the reaction Al(CH3)2* + CuI* → Al(CH3)2I* + Cu* on Cu(111) by optB88-vdW//rev-vdW-DF2 (remark: the same calculation in rev-vdW-DF2 missed its lab check; the saddle is only one stage's, and another may be higher; DFT didn't follow the whole path; the top lies below the separated reactants or products) -> E_a relative to separately adsorbed reactants -0.01 eV
elementary step MoCl2(ads) + H(ads) → MoCl(ads) + HCl(ads) on the Si-terminated (110) surface of Mo5Si3 by optB88-vdW//rev-vdW-DF2 (remark: the same calculation in rev-vdW-DF2 missed its lab check; only an estimate, as no saddle converged) -> E_a relative to separately adsorbed reactants 2.14 eV
AlH3Br* + ScBr2* → AlH2Br* + ScHBr2* on Al3Sc(111) (Al/Sc termination) by rev-vdW-DF2 (remark: this method missed its lab check; a lower minimum lies just before the saddle; further bonds break past the saddle; the top lies below the separated reactants or products) -> E_a relative to separately adsorbed reactants -0.05 eV
the reaction HCOOH* + O* → HCOO* + OH* on Mo(110) precovered with 6.2 O per nm², 1.12 nm² cell by rev-vdW-DF2 (remark: this method missed its lab check on clean surfaces' barriers; the layer rearranges into a higher form than its reference, and a lower one may exist) -> E_a relative to separately adsorbed reactants 0.15 eV, reverse barrier referenced to the products adsorbed separately 0.50 eV, ΔΔE_TS (covered − clean, each vs. gas phase) 0.68 eV
reaction CH3CH2C(O)CHCHCHCH* + O* → CH3CH2C(O)CHCHCHC* + OH* on the Ru(0001) surface by optB88-vdW//rev-vdW-DF2 (remark: the same calculation in rev-vdW-DF2 missed its lab check) -> E_a relative to separately adsorbed reactants 1.52 eV
reaction TiI4* + Si* → TiI3* + SiI* on Si-terminated C49-TiSi2(021) (axes a < c < b) by RPBE//rev-vdW-DF2 (remark: the surface itself rearranges) -> E_a relative to separately adsorbed reactants 0.13 eV
elementary step TaHBr4(ads) + H(ads) → TaBr4(ads) + H2(ads) on the Al-terminated (110) surface of Al3Ta by optB88-vdW//rev-vdW-DF2 (remark: the same calculation in rev-vdW-DF2 missed its lab check) -> E_a relative to separately adsorbed reactants 1.23 eV
the reaction Ti(CH3CH(CH3)O)3N* + H* → Ti(CH3CH(CH3)O)2N* + CH3CH(CH3)OH* on N/Ti-terminated TiN(100) by optB88-vdW//rev-vdW-DF2 (remark: the same calculation in rev-vdW-DF2 missed its lab check; the saddle is only one stage's, and another may be higher; DFT didn't follow the whole path) -> E_a relative to separately adsorbed reactants 1.31 eV
reaction CHC* + O* → C2* + OH* on the Ir(211) surface by rev-vdW-DF2 (remark: this method missed its lab check) -> E_a relative to separately adsorbed reactants 2.31 eV
the reaction Rh(cod)(Cp)* + O* → Rh(Cp)* + cyclo[CH(O)CH2CH2CHCHCH2CH2CH]* on Rh(111), cod: 1,5-cyclooctadiene by RPBE//rev-vdW-DF2 (remark: the path may rise further; only an estimate, as no saddle converged) -> E_a relative to separately adsorbed reactants 1.75 eV
reaction Ni(iPr-amd)2* + H* → Ni(iPr-amd)* + HiPr-amd* on Ni-terminated δ-Ni2Si(100) (axes b < a < c), HiPr-amd: N,N'-diisopropylacetamidine, iPr-amd: N,N'-diisopropylacetamidinate by optB88-vdW//rev-vdW-DF2 (remark: the same calculation in rev-vdW-DF2 missed its lab check; only an estimate, as no saddle converged) -> E_a relative to separately adsorbed reactants 1.45 eV
HI + O → OH + I (all species adsorbed on Si-terminated PtSi(011), unit cell with b < a < c) by RPBE//rev-vdW-DF2 (remark: the surface itself rearranges) -> E_a relative to separately adsorbed reactants 0.08 eV